Calculated properties

With r²SCAN, we obtain for an unsupported 4.05-nm-thick nanosheet with (110) faces, made of cubic nickel monoaluminide [Pm-3m, cubic] (decomposed using atomic-sphere projections, conduction along [001] at 300 K, film of 20 atomic planes) a G_layer/G_total (ballistic, layer 1 from the top, Al/Ni) of 6.1 %, a G_layer/G_total (ballistic, layer 2 from the top, Al/Ni) of 5.1 %, a G_layer/G_total (ballistic, layer 3 from the top, Al/Ni) of 5.2 %, a G_layer/G_total (ballistic, layer 4 from the top, Al/Ni) of 4.8 %, a G_layer/G_total (ballistic, layer 5 from the top, Al/Ni) of 4.6 % and a G_layer/G_total (ballistic, layer 6 from the top, Al/Ni) of 4.8 %.

With r²SCAN, we obtain for an unsupported 1.45-nm-thick nanosheet with (111) faces, made of cubic copper [Fm-3m, cubic] (decomposed using atomic-sphere projections, conduction along [10-1] at 300 K, film of 7 atomic planes) a proportion of the total ballistic conductance G_bal in atomic plane 1, counting from the top of 14.9 %, a proportion of the total ballistic conductance G_bal in atomic plane 2, counting from the top of 13.8 %, a proportion of the total ballistic conductance G_bal in atomic plane 3, counting from the top of 14.3 % and a proportion of the total ballistic conductance G_bal in atomic plane 4, counting from the top of 14.0 %.

Calculations on an unsupported 0.77-nm-thick nanosheet with (100) faces, made of cubic iridium [Fm-3m, cubic] (4-atomic-layer slab, ordered N adsorption on the top side at 6.7 × 10¹⁴ atoms/cm², conduction along [011] at 300 K, site-projected within atomic spheres) with r²SCAN yield a ballistic conductance fraction on the N adatoms of 1.5 %, a proportion of the total ballistic conductance G_bal in atomic plane 1, counting from the top of 20.3 %, a proportion of the total ballistic conductance G_bal in atomic plane 2, counting from the top of 23.6 %, a proportion of the total ballistic conductance G_bal in atomic plane 3, counting from the top of 25.1 % and a proportion of the total ballistic conductance G_bal in atomic plane 4, counting from the top of 29.5 %.

Calculations on an unsupported 1.48-nm-thick nanosheet with (100) faces, made of cubic titanium nitride [Fm-3m, cubic] (decomposed using atomic-sphere projections, conduction along [011] at 300 K, film of 7 atomic planes) with r²SCAN yield a G_layer/G_total (ballistic, layer 1 from the top, Ti/N) of 14.0 %, a G_layer/G_total (ballistic, layer 2 from the top, Ti/N) of 15.3 %, a G_layer/G_total (ballistic, layer 3 from the top, Ti/N) of 13.6 % and a G_layer/G_total (ballistic, layer 4 from the top, Ti/N) of 14.3 %.